Relaxed structures from a DFT study of SiH3Cl adsorbed on Si-terminated IrSi(011) (axes b < a < c) precovered with 19.1 Ir per nm²

They can include metastable forms and reference structures, such as a clean host or a free molecule. Learned potentials proposed many of the starting structures, and made any amorphous part.

A slab (ClH3Ir78Si49), relaxed in rev-vdW-DF2 with the first 48 atoms held:
131
Lattice="13.176 0 0 -5.5698 11.9409 0 0 0 27.5" pbc="T T F"
Si 6.923 2.416 6
Si -0.296 2.818 6
Si 2.237 5.401 6
Si 8.194 5.803 6
Si -2.449 8.386 6
Si 3.507 8.788 6
Si 6.04 11.371 6
Si -1.179 11.774 6
Ir 0.398 0.6 6.788
Ir 4.62 2.107 6.788
Ir 8.888 3.585 6.788
Ir -0.066 5.092 6.788
Ir 4.201 6.571 6.788
Ir 8.423 8.078 6.788
Ir -0.485 9.556 6.788
Ir 3.737 11.063 6.788
Ir 6.696 0.194 7.05
Ir 10.963 1.672 7.05
Ir 2.009 3.179 7.05
Ir 6.277 4.657 7.05
Ir -2.677 6.164 7.05
Ir 1.59 7.643 7.05
Ir 5.812 9.15 7.05
Ir -3.096 10.628 7.05
Si 2.703 0.961 7.837
Si 8.66 1.364 7.837
Si 11.193 3.947 7.837
Si 3.973 4.349 7.837
Si 6.506 6.932 7.837
Si -0.713 7.334 7.837
Si 1.82 9.917 7.837
Si 7.777 10.319 7.837
Si 12.434 0.724 8.916
Si 5.215 1.126 8.916
Si 7.747 3.709 8.916
Si 0.528 4.111 8.916
Si 3.061 6.694 8.916
Si 9.018 7.096 8.916
Si -1.625 9.68 8.916
Si 4.331 10.082 8.916
Ir 10.131 0.415 9.704
Ir 1.222 1.894 9.704
Ir 5.444 3.401 9.704
Ir 9.712 4.879 9.704
Ir 0.758 6.386 9.704
Ir 5.025 7.864 9.704
Ir -3.929 9.371 9.704
Ir 0.339 10.849 9.704
Ir 7.523 1.528 9.914
Ir -1.839 7.5 9.91
Ir -2.267 11.926 9.942
Ir -1.369 2.995 10.021
Ir 2.863 4.497 10.049
Ir 7.108 5.949 9.974
Ir 2.438 8.976 10.022
Ir 6.67 10.483 10.006
Si -1.21 5.314 10.698
Si 2.559 11.312 10.73
Si 9.478 2.655 10.794
Si 4.884 5.604 10.811
Si 7.329 8.239 10.766
Si 0.123 8.642 10.753
Si -4.503 11.602 10.785
Si 3.52 2.248 10.851
Si 0.133 2.006 11.818
Si 8.563 5.014 11.783
Si 1.322 5.338 11.82
Si 3.9 7.961 11.808
Si -3.308 8.536 11.832
Si -0.773 11.062 11.754
Si 5.134 11.334 11.805
Si 6.058 2.591 11.88
Ir -2.626 6.302 12.485
Ir 1.513 7.604 12.532
Ir 6.786 0.406 12.624
Ir 10.898 1.643 12.555
Ir 5.88 9.177 12.609
Ir -0.656 4.163 12.694
Ir 3.182 10.144 12.672
Ir -3.045 10.819 12.687
Ir 2.058 3.24 12.753
Ir 6.317 4.854 12.814
Ir 3.59 5.752 12.8
Ir -1.102 8.751 12.757
Ir 7.399 11.733 12.799
Ir 8.285 2.825 12.872
Ir 8.035 7.361 12.867
Ir 4.228 1.401 12.965
Si -0.509 6.523 13.618
Si 8.936 0.562 13.671
Si 4.362 3.628 13.795
Si 5.818 6.992 13.831
Si 8.189 9.581 13.753
Si 2.033 0.929 13.925
Si 10.535 3.609 13.944
Si 1.224 9.57 13.926
Ir -0.596 10.951 14.157
Ir 8.78 5.111 14.253
Ir -0.047 2.08 14.382
Ir 3.71 8.035 14.384
Ir 11.092 0.417 14.996
Ir 1.575 6.463 14.995
Ir -3.132 7.596 15.019
Ir 6.623 2.067 15.238
Ir 5.865 9.784 15.22
Ir 3.476 10.593 15.244
Ir -0.383 4.666 15.255
Ir 1.99 3.801 15.409
Ir -2.943 10.237 15.378
Ir 6.339 4.797 15.55
Ir -5.263 11.463 15.501
Ir 3.863 5.566 15.552
Ir -0.734 7.332 15.843
Ir 4.425 0.6 15.978
Ir 8.852 1.167 15.994
Ir 10.973 2.809 16.031
Ir 1.534 8.815 16.038
Ir 8.098 8.905 16.037
Ir 4.438 3.142 16.066
Ir 5.797 7.382 16.091
Ir 1.209 11.453 16.103
Ir 2.061 1.373 16.171
Ir 10.556 5.362 16.267
Ir 8.504 3.677 16.42
Ir 8.163 6.365 16.361
Ir -0.781 9.916 16.572
H -3.646 8.327 18.678
H -1.762 6.731 18.917
Cl -1.022 9.557 19.039
Si -2.402 7.977 19.407
H -2.566 8.004 20.885

A slab (ClH3Ir78Si49), relaxed in rev-vdW-DF2 with the first 48 atoms held:
131
Lattice="13.176 0 0 -5.5698 11.9409 0 0 0 27.5" pbc="T T F"
Si 6.923 2.416 6
Si -0.296 2.818 6
Si 2.237 5.401 6
Si 8.194 5.803 6
Si -2.449 8.386 6
Si 3.507 8.788 6
Si 6.04 11.371 6
Si -1.179 11.774 6
Ir 0.398 0.6 6.788
Ir 4.62 2.107 6.788
Ir 8.888 3.585 6.788
Ir -0.066 5.092 6.788
Ir 4.201 6.571 6.788
Ir 8.423 8.078 6.788
Ir -0.485 9.556 6.788
Ir 3.737 11.063 6.788
Ir 6.696 0.194 7.05
Ir 10.963 1.672 7.05
Ir 2.009 3.179 7.05
Ir 6.277 4.657 7.05
Ir -2.677 6.164 7.05
Ir 1.59 7.643 7.05
Ir 5.812 9.15 7.05
Ir -3.096 10.628 7.05
Si 2.703 0.961 7.837
Si 8.66 1.364 7.837
Si 11.193 3.947 7.837
Si 3.973 4.349 7.837
Si 6.506 6.932 7.837
Si -0.713 7.334 7.837
Si 1.82 9.917 7.837
Si 7.777 10.319 7.837
Si 12.434 0.724 8.916
Si 5.215 1.126 8.916
Si 7.747 3.709 8.916
Si 0.528 4.111 8.916
Si 3.061 6.694 8.916
Si 9.018 7.096 8.916
Si -1.625 9.68 8.916
Si 4.331 10.082 8.916
Ir 10.131 0.415 9.704
Ir 1.222 1.894 9.704
Ir 5.444 3.401 9.704
Ir 9.712 4.879 9.704
Ir 0.758 6.386 9.704
Ir 5.025 7.864 9.704
Ir -3.929 9.371 9.704
Ir 0.339 10.849 9.704
Ir 7.523 1.529 9.914
Ir -1.839 7.501 9.91
Ir -2.267 11.926 9.942
Ir -1.369 2.995 10.022
Ir 2.864 4.497 10.049
Ir 7.108 5.949 9.974
Ir 2.438 8.976 10.023
Ir 6.67 10.483 10.006
Si -1.21 5.314 10.699
Si 2.56 11.313 10.73
Si 9.478 2.655 10.794
Si 4.885 5.604 10.811
Si 7.33 8.239 10.766
Si 0.124 8.642 10.753
Si -4.503 11.602 10.785
Si 3.52 2.248 10.852
Si 0.135 2.007 11.818
Si 8.564 5.015 11.783
Si 1.324 5.34 11.82
Si 3.901 7.962 11.808
Si -3.306 8.536 11.832
Si -0.772 11.063 11.754
Si 5.135 11.335 11.805
Si 6.06 2.592 11.88
Ir -2.624 6.303 12.486
Ir 1.515 7.605 12.533
Ir 6.789 0.408 12.624
Ir 10.9 1.644 12.556
Ir 5.882 9.177 12.608
Ir -0.654 4.164 12.694
Ir 3.184 10.145 12.672
Ir -3.044 10.82 12.687
Ir 2.06 3.242 12.754
Ir 6.318 4.855 12.815
Ir 3.592 5.753 12.802
Ir -1.101 8.752 12.758
Ir 7.4 11.734 12.8
Ir 8.287 2.826 12.873
Ir 8.037 7.362 12.867
Ir 4.229 1.402 12.966
Si -0.507 6.525 13.62
Si 8.938 0.564 13.672
Si 4.364 3.628 13.796
Si 5.82 6.993 13.831
Si 8.19 9.582 13.753
Si 2.035 0.929 13.928
Si 10.537 3.61 13.944
Si 1.226 9.571 13.927
Ir -0.593 10.953 14.156
Ir 8.783 5.113 14.253
Ir -0.043 2.082 14.382
Ir 3.713 8.038 14.385
Ir 11.096 0.42 14.997
Ir 1.579 6.466 14.997
Ir -3.127 7.599 15.018
Ir 6.627 2.071 15.24
Ir 5.871 9.787 15.219
Ir 3.481 10.595 15.245
Ir -0.379 4.668 15.255
Ir 1.994 3.804 15.41
Ir -2.939 10.239 15.377
Ir -5.257 11.467 15.501
Ir 6.343 4.8 15.551
Ir 3.867 5.569 15.553
Ir -0.73 7.335 15.845
Ir 4.429 0.603 15.976
Ir 8.857 1.169 15.995
Ir 10.978 2.812 16.031
Ir 1.538 8.818 16.039
Ir 8.103 8.909 16.038
Ir 4.442 3.145 16.067
Ir 5.801 7.385 16.091
Ir 1.213 11.456 16.101
Ir 2.066 1.378 16.173
Ir 10.56 5.365 16.267
Ir 8.509 3.68 16.421
Ir 8.167 6.369 16.361
Ir -0.777 9.919 16.571
H -3.688 8.399 18.658
H -1.846 6.759 18.919
Cl -1.038 9.566 19.037
Si -2.459 8.022 19.4
H -2.634 8.059 20.876

A slab (ClH3Ir78Si49), relaxed in rev-vdW-DF2 with the first 48 atoms held:
131
Lattice="13.176 0 0 -5.5698 11.9409 0 0 0 27.5" pbc="T T F"
Si 6.923 2.416 6
Si -0.296 2.818 6
Si 2.237 5.401 6
Si 8.194 5.803 6
Si -2.449 8.386 6
Si 3.507 8.788 6
Si 6.04 11.371 6
Si -1.179 11.774 6
Ir 0.398 0.6 6.788
Ir 4.62 2.107 6.788
Ir 8.888 3.585 6.788
Ir -0.066 5.092 6.788
Ir 4.201 6.571 6.788
Ir 8.423 8.078 6.788
Ir -0.485 9.556 6.788
Ir 3.737 11.063 6.788
Ir 6.696 0.194 7.05
Ir 10.963 1.672 7.05
Ir 2.009 3.179 7.05
Ir 6.277 4.657 7.05
Ir -2.677 6.164 7.05
Ir 1.59 7.643 7.05
Ir 5.812 9.15 7.05
Ir -3.096 10.628 7.05
Si 2.703 0.961 7.837
Si 8.66 1.364 7.837
Si 11.193 3.947 7.837
Si 3.973 4.349 7.837
Si 6.506 6.932 7.837
Si -0.713 7.334 7.837
Si 1.82 9.917 7.837
Si 7.777 10.319 7.837
Si 12.434 0.724 8.916
Si 5.215 1.126 8.916
Si 7.747 3.709 8.916
Si 0.528 4.111 8.916
Si 3.061 6.694 8.916
Si 9.018 7.096 8.916
Si -1.625 9.68 8.916
Si 4.331 10.082 8.916
Ir 10.131 0.415 9.704
Ir 1.222 1.894 9.704
Ir 5.444 3.401 9.704
Ir 9.712 4.879 9.704
Ir 0.758 6.386 9.704
Ir 5.025 7.864 9.704
Ir -3.929 9.371 9.704
Ir 0.339 10.849 9.704
Ir 7.529 1.532 9.917
Ir 7.101 5.944 9.948
Ir -1.843 7.504 9.912
Ir -2.27 11.916 9.948
Ir -1.366 3.007 10.03
Ir 2.867 4.502 10.02
Ir 2.439 8.979 10.025
Ir 6.67 10.474 10.022
Si -1.23 5.339 10.724
Si 2.566 11.312 10.732
Si 3.529 2.25 10.82
Si 9.492 2.662 10.787
Si 4.871 5.621 10.808
Si 7.332 8.221 10.82
Si 0.12 8.638 10.774
Si -4.5 11.591 10.809
Si 0.121 2.016 11.814
Si 8.584 5.065 11.754
Si 1.342 5.374 11.816
Si 3.925 7.986 11.812
Si -0.776 11.047 11.763
Si 5.141 11.351 11.82
Si 6.075 2.591 11.863
Si -3.303 8.57 11.861
Ir 6.788 0.388 12.605
Ir 10.902 1.663 12.574
Ir -2.587 6.362 12.572
Ir 1.529 7.628 12.551
Ir 2.085 3.248 12.673
Ir -0.621 4.183 12.682
Ir 5.887 9.218 12.673
Ir 3.18 10.152 12.684
Ir 8.267 2.815 12.821
Ir 6.328 4.88 12.762
Ir 3.617 5.78 12.832
Ir -1.1 8.783 12.808
Ir -3.039 10.852 12.763
Ir 7.416 11.753 12.83
Ir 4.253 1.431 12.929
Ir 8.055 7.4 12.935
Si 8.896 0.604 13.705
Si -0.48 6.564 13.679
Si 4.402 3.645 13.784
Si 8.204 9.621 13.774
Si 2.045 1.024 13.873
Si 5.856 6.995 13.889
Si 10.612 3.63 13.975
Si 1.216 9.585 13.955
Ir 8.798 5.054 14.149
Ir -0.579 11.013 14.174
Ir -0.029 2.105 14.387
Ir 3.778 8.074 14.38
Ir 11.052 0.491 15.015
Ir 1.673 6.464 14.996
Ir -0.305 4.663 15.239
Ir -2.737 8.016 15.212
Ir 3.507 10.625 15.233
Ir 6.667 2.093 15.28
Ir 2.102 3.854 15.299
Ir 5.919 9.829 15.303
Ir 6.407 4.873 15.494
Ir -2.951 10.833 15.495
Ir 3.965 5.634 15.622
Ir -5.389 11.597 15.62
Ir -0.533 7.207 15.997
Ir 8.315 9.131 16.046
Ir 4.558 0.646 16.081
Ir 8.853 1.204 16.061
Ir 2.128 1.466 16.13
Ir 11.005 2.845 16.078
Ir 4.493 3.172 16.062
Ir 10.574 5.409 16.108
Ir 8.334 6.599 16.075
Ir 5.91 7.443 16.144
Ir 1.629 8.816 16.056
Ir 1.234 11.386 16.126
Ir 8.533 3.751 16.389
Ir -0.827 9.803 16.476
Cl -1.02 9.296 18.953
H 4.108 0.24 19.163
H 0.91 11.469 19.26
Si -0.481 11.207 19.702
H -0.59 11.042 21.177

A slab (ClH3Ir78Si49), relaxed in rev-vdW-DF2 with the first 48 atoms held:
131
Lattice="13.176 0 0 -5.5698 11.9409 0 0 0 27.5" pbc="T T F"
Si 6.923 2.416 6
Si -0.296 2.818 6
Si 2.237 5.401 6
Si 8.194 5.803 6
Si -2.449 8.386 6
Si 3.507 8.788 6
Si 6.04 11.371 6
Si -1.179 11.774 6
Ir 0.398 0.6 6.788
Ir 4.62 2.107 6.788
Ir 8.888 3.585 6.788
Ir -0.066 5.092 6.788
Ir 4.201 6.571 6.788
Ir 8.423 8.078 6.788
Ir -0.485 9.556 6.788
Ir 3.737 11.063 6.788
Ir 6.696 0.194 7.05
Ir 10.963 1.672 7.05
Ir 2.009 3.179 7.05
Ir 6.277 4.657 7.05
Ir -2.677 6.164 7.05
Ir 1.59 7.643 7.05
Ir 5.812 9.15 7.05
Ir -3.096 10.628 7.05
Si 2.703 0.961 7.837
Si 8.66 1.364 7.837
Si 11.193 3.947 7.837
Si 3.973 4.349 7.837
Si 6.506 6.932 7.837
Si -0.713 7.334 7.837
Si 1.82 9.917 7.837
Si 7.777 10.319 7.837
Si 12.434 0.724 8.916
Si 5.215 1.126 8.916
Si 7.747 3.709 8.916
Si 0.528 4.111 8.916
Si 3.061 6.694 8.916
Si 9.018 7.096 8.916
Si -1.625 9.68 8.916
Si 4.331 10.082 8.916
Ir 10.131 0.415 9.704
Ir 1.222 1.894 9.704
Ir 5.444 3.401 9.704
Ir 9.712 4.879 9.704
Ir 0.758 6.386 9.704
Ir 5.025 7.864 9.704
Ir -3.929 9.371 9.704
Ir 0.339 10.849 9.704
Ir 7.529 1.533 9.916
Ir 7.099 5.944 9.948
Ir -1.843 7.505 9.912
Ir -2.271 11.916 9.947
Ir -1.366 3.008 10.03
Ir 2.866 4.501 10.013
Ir 2.438 8.979 10.028
Ir 6.67 10.474 10.02
Si -1.23 5.341 10.724
Si 2.567 11.312 10.733
Si 3.529 2.252 10.818
Si 9.493 2.662 10.787
Si 4.864 5.622 10.813
Si 7.332 8.221 10.821
Si 0.121 8.637 10.779
Si -4.503 11.593 10.809
Si 0.121 2.018 11.815
Si 8.582 5.065 11.751
Si 1.348 5.382 11.818
Si 3.925 7.988 11.816
Si -0.778 11.042 11.761
Si 5.142 11.354 11.821
Si 6.074 2.591 11.862
Si -3.303 8.569 11.861
Ir 6.788 0.387 12.6
Ir 10.901 1.667 12.574
Ir -2.583 6.361 12.571
Ir 1.531 7.635 12.564
Ir 2.087 3.252 12.667
Ir -0.617 4.186 12.68
Ir 5.887 9.22 12.67
Ir 3.183 10.155 12.687
Ir 8.265 2.816 12.819
Ir 6.325 4.88 12.762
Ir 3.622 5.79 12.85
Ir -1.106 8.784 12.81
Ir -3.044 10.855 12.755
Ir 7.415 11.756 12.833
Ir 4.252 1.43 12.926
Ir 8.056 7.403 12.937
Si 8.893 0.61 13.708
Si -0.481 6.574 13.687
Si 4.402 3.643 13.781
Si 8.204 9.623 13.779
Si 2.05 1.027 13.883
Si 5.858 6.997 13.895
Si 10.616 3.636 13.972
Si 1.224 9.593 13.97
Ir 8.8 5.058 14.141
Ir -0.578 11.014 14.168
Ir -0.02 2.114 14.385
Ir 3.787 8.087 14.39
Ir 11.051 0.506 15.018
Ir 1.684 6.475 15.007
Ir -0.288 4.67 15.234
Ir -2.705 8.072 15.229
Ir 3.511 10.638 15.238
Ir 6.679 2.108 15.274
Ir 2.125 3.875 15.291
Ir 5.929 9.851 15.293
Ir 6.416 4.896 15.494
Ir -2.952 10.867 15.484
Ir 3.979 5.659 15.649
Ir -5.388 11.626 15.631
Ir -0.519 7.205 16.009
Ir 4.56 0.665 16.063
Ir 8.857 1.22 16.064
Ir 2.133 1.496 16.139
Ir 11.01 2.86 16.078
Ir 4.513 3.193 16.061
Ir 10.586 5.425 16.088
Ir 8.355 6.625 16.055
Ir 5.931 7.47 16.147
Ir 1.642 8.829 16.073
Ir 8.319 9.155 16.058
Ir 1.227 11.399 16.114
Ir 8.542 3.772 16.388
Ir -0.833 9.799 16.463
H -3.958 8.918 18.52
Cl -1.081 9.21 18.946
H -3.195 11.219 19.037
Si -3.078 9.779 19.365
H -3.237 9.499 20.817

A slab (ClH3Ir78Si49), relaxed in rev-vdW-DF2 with the first 48 atoms held:
131
Lattice="13.176 0 0 -5.5698 11.9409 0 0 0 27.5" pbc="T T F"
Si 6.923 2.416 6
Si -0.296 2.818 6
Si 2.237 5.401 6
Si 8.194 5.803 6
Si -2.449 8.386 6
Si 3.507 8.788 6
Si 6.04 11.371 6
Si -1.179 11.774 6
Ir 0.398 0.6 6.788
Ir 4.62 2.107 6.788
Ir 8.888 3.585 6.788
Ir -0.066 5.092 6.788
Ir 4.201 6.571 6.788
Ir 8.423 8.078 6.788
Ir -0.485 9.556 6.788
Ir 3.737 11.063 6.788
Ir 6.696 0.194 7.05
Ir 10.963 1.672 7.05
Ir 2.009 3.179 7.05
Ir 6.277 4.657 7.05
Ir -2.677 6.164 7.05
Ir 1.59 7.643 7.05
Ir 5.812 9.15 7.05
Ir -3.096 10.628 7.05
Si 2.703 0.961 7.837
Si 8.66 1.364 7.837
Si 11.193 3.947 7.837
Si 3.973 4.349 7.837
Si 6.506 6.932 7.837
Si -0.713 7.334 7.837
Si 1.82 9.917 7.837
Si 7.777 10.319 7.837
Si 12.434 0.724 8.916
Si 5.215 1.126 8.916
Si 7.747 3.709 8.916
Si 0.528 4.111 8.916
Si 3.061 6.694 8.916
Si 9.018 7.096 8.916
Si -1.625 9.68 8.916
Si 4.331 10.082 8.916
Ir 10.131 0.415 9.704
Ir 1.222 1.894 9.704
Ir 5.444 3.401 9.704
Ir 9.712 4.879 9.704
Ir 0.758 6.386 9.704
Ir 5.025 7.864 9.704
Ir -3.929 9.371 9.704
Ir 0.339 10.849 9.704
Ir 7.529 1.532 9.916
Ir 7.1 5.944 9.948
Ir -1.843 7.504 9.912
Ir -2.27 11.916 9.947
Ir -1.366 3.007 10.03
Ir 2.867 4.502 10.017
Ir 2.439 8.979 10.027
Ir 6.67 10.474 10.021
Si -1.23 5.34 10.725
Si 2.567 11.312 10.733
Si 3.529 2.251 10.819
Si 9.492 2.662 10.788
Si 4.869 5.621 10.81
Si 7.332 8.221 10.82
Si 0.12 8.637 10.777
Si -4.502 11.593 10.809
Si 0.123 2.018 11.815
Si 8.585 5.065 11.754
Si 1.345 5.378 11.817
Si 3.925 7.988 11.814
Si -0.775 11.046 11.762
Si 5.143 11.354 11.821
Si 6.076 2.592 11.863
Si -3.301 8.569 11.861
Ir 6.79 0.389 12.604
Ir 10.902 1.666 12.575
Ir -2.584 6.361 12.572
Ir 1.53 7.631 12.557
Ir 2.086 3.25 12.671
Ir -0.618 4.184 12.681
Ir 5.888 9.22 12.671
Ir 3.183 10.154 12.685
Ir 8.267 2.817 12.822
Ir 6.328 4.881 12.764
Ir 3.62 5.785 12.84
Ir -1.102 8.784 12.81
Ir -3.041 10.854 12.758
Ir 7.417 11.756 12.835
Ir 4.254 1.431 12.926
Ir 8.056 7.4 12.934
Si 8.897 0.609 13.708
Si -0.479 6.571 13.685
Si 4.404 3.644 13.783
Si 8.206 9.621 13.771
Si 2.05 1.024 13.879
Si 5.859 6.996 13.894
Si 10.615 3.634 13.975
Si 1.222 9.588 13.963
Ir 8.801 5.058 14.148
Ir -0.576 11.014 14.171
Ir -0.02 2.111 14.387
Ir 3.785 8.081 14.383
Ir 11.057 0.499 15.017
Ir 1.681 6.472 15.001
Ir -0.293 4.669 15.237
Ir -2.714 8.042 15.228
Ir 3.514 10.632 15.233
Ir 6.68 2.106 15.283
Ir 2.118 3.867 15.296
Ir 5.929 9.841 15.299
Ir 6.417 4.886 15.497
Ir -2.946 10.848 15.49
Ir 3.977 5.648 15.632
Ir -5.383 11.611 15.628
Ir -0.52 7.207 16.009
Ir 8.323 9.144 16.045
Ir 4.567 0.657 16.072
Ir 8.86 1.21 16.065
Ir 2.138 1.483 16.134
Ir 11.014 2.852 16.078
Ir 4.507 3.184 16.061
Ir 10.583 5.416 16.101
Ir 8.35 6.614 16.069
Ir 5.925 7.457 16.147
Ir 1.641 8.824 16.065
Ir 1.237 11.393 16.118
Ir 8.543 3.76 16.391
Ir -0.823 9.809 16.476
Cl -1.055 9.241 18.937
H -3.006 11.41 19.057
H 4.928 0.173 19.309
Si -1.688 11.129 19.673
H -1.782 10.917 21.142

A slab (Ir78Si48), relaxed in rev-vdW-DF2 with the first 48 atoms held:
126
Lattice="13.176 0 0 -5.5698 11.9409 0 0 0 27.5" pbc="T T F"
Si 6.923 2.416 6
Si -0.296 2.818 6
Si 2.237 5.401 6
Si 8.194 5.803 6
Si -2.449 8.386 6
Si 3.507 8.788 6
Si 6.04 11.371 6
Si -1.179 11.774 6
Ir 0.398 0.6 6.788
Ir 4.62 2.107 6.788
Ir 8.888 3.585 6.788
Ir -0.066 5.092 6.788
Ir 4.201 6.571 6.788
Ir 8.423 8.078 6.788
Ir -0.485 9.556 6.788
Ir 3.737 11.063 6.788
Ir 6.696 0.194 7.05
Ir 10.963 1.672 7.05
Ir 2.009 3.179 7.05
Ir 6.277 4.657 7.05
Ir -2.677 6.164 7.05
Ir 1.59 7.643 7.05
Ir 5.812 9.15 7.05
Ir -3.096 10.628 7.05
Si 2.703 0.961 7.837
Si 8.66 1.364 7.837
Si 11.193 3.947 7.837
Si 3.973 4.349 7.837
Si 6.506 6.932 7.837
Si -0.713 7.334 7.837
Si 1.82 9.917 7.837
Si 7.777 10.319 7.837
Si 12.434 0.724 8.916
Si 5.215 1.126 8.916
Si 7.747 3.709 8.916
Si 0.528 4.111 8.916
Si 3.061 6.694 8.916
Si 9.018 7.096 8.916
Si -1.625 9.68 8.916
Si 4.331 10.082 8.916
Ir 10.131 0.415 9.704
Ir 1.222 1.894 9.704
Ir 5.444 3.401 9.704
Ir 9.712 4.879 9.704
Ir 0.758 6.386 9.704
Ir 5.025 7.864 9.704
Ir -3.929 9.371 9.704
Ir 0.339 10.849 9.704
Ir 7.522 1.527 9.909
Ir -1.838 7.499 9.912
Ir -2.268 11.925 9.942
Ir -1.369 2.994 10.022
Ir 7.108 5.947 9.975
Ir 2.438 8.975 10.025
Ir 6.67 10.482 9.998
Ir 2.862 4.496 10.05
Si -1.21 5.313 10.701
Si 2.562 11.312 10.729
Si 9.476 2.653 10.793
Si 4.885 5.602 10.807
Si 7.331 8.239 10.757
Si 0.125 8.639 10.756
Si -4.51 11.605 10.784
Si 3.518 2.247 10.856
Si -0.79 11.051 11.745
Si 0.132 2.003 11.819
Si 8.562 5.008 11.785
Si 1.318 5.337 11.822
Si 3.894 7.955 11.808
Si -3.31 8.52 11.828
Si 5.137 11.334 11.801
Si 6.053 2.589 11.879
Ir -2.626 6.295 12.491
Ir 1.509 7.605 12.54
Ir 6.791 0.412 12.607
Ir 10.897 1.641 12.555
Ir 5.886 9.169 12.588
Ir -0.655 4.16 12.696
Ir 3.192 10.142 12.669
Ir -3.065 10.805 12.675
Ir 2.054 3.235 12.753
Ir 6.313 4.846 12.817
Ir 3.588 5.748 12.792
Ir -1.11 8.751 12.756
Ir 7.395 11.734 12.806
Ir 8.285 2.823 12.873
Ir 8.03 7.346 12.855
Ir 4.22 1.395 12.978
Si -0.516 6.526 13.633
Si 8.935 0.556 13.664
Si 8.174 9.568 13.741
Si 4.356 3.625 13.8
Si 5.806 6.993 13.815
Si 10.53 3.611 13.939
Si 1.254 9.571 13.944
Si 2.031 0.908 13.95
Ir -0.574 10.952 14.119
Ir 8.771 5.108 14.26
Ir -0.051 2.078 14.384
Ir 3.696 8.028 14.389
Ir 11.084 0.411 14.997
Ir 1.556 6.461 15.005
Ir -3.144 7.576 15.025
Ir 6.595 2.055 15.224
Ir 5.863 9.778 15.198
Ir -0.399 4.66 15.261
Ir 3.473 10.588 15.251
Ir 1.979 3.812 15.403
Ir -2.951 10.207 15.38
Ir 3.855 5.556 15.539
Ir -5.256 11.468 15.502
Ir 6.326 4.789 15.556
Ir -0.758 7.331 15.867
Ir 4.38 0.563 15.961
Ir 8.833 1.165 15.979
Ir 10.956 2.806 16.026
Ir 8.091 8.903 16.022
Ir 4.418 3.121 16.068
Ir 5.789 7.376 16.075
Ir 1.521 8.803 16.056
Ir 1.183 11.451 16.081
Ir 2.038 1.402 16.187
Ir 10.545 5.356 16.285
Ir 8.489 3.672 16.424
Ir 8.151 6.356 16.37
Ir -0.779 9.895 16.512
